DFT results

Q: What does r2SCAN+rVV10 give for rhombohedral InSnSbS [R3m]?
A: The K/G is 2.35, the P-wave velocity V$_{P}$ is 3.37 km s⁻¹, the transverse sound velocity is 1.76 km s⁻¹, the average sound velocity is 1.97 km s⁻¹, the Debye temperature θ$_{D}$ is 188 K and the minimum lattice contribution to the thermal conductivity is 0.40 W/(m·K).

Task: estimate the r2SCAN result for tetragonal Mg$_{2}$InAl [P4/mmm].
Answer: ΔH$_{f}$ -0.1 eV/atom

Task: estimate the r2SCAN+rVV10 result for triclinic C$_{16}$H$_{12}$O$_{10}$ [P$\bar{1}$].
Answer: average Bader volume per C atom 8.6 Å3, average Bader volume per H atom 3.8 Å3 and average Bader volume per O atom 16.9 Å3

Q: What does r2SCAN+rVV10 shifted to the HSE06 gap give for K3SbSe4 [R3c]?
A: The static refractive index n(0) is 2.19, the ε$_{inf}$ is 4.79, the n at 589 nm is 2.36, the static electronic birefringence is 0.001, the double refraction for 589 nm light is 0.002 and the absorption threshold for vertical transitions at α = 1 μm⁻¹ is 2.81 eV.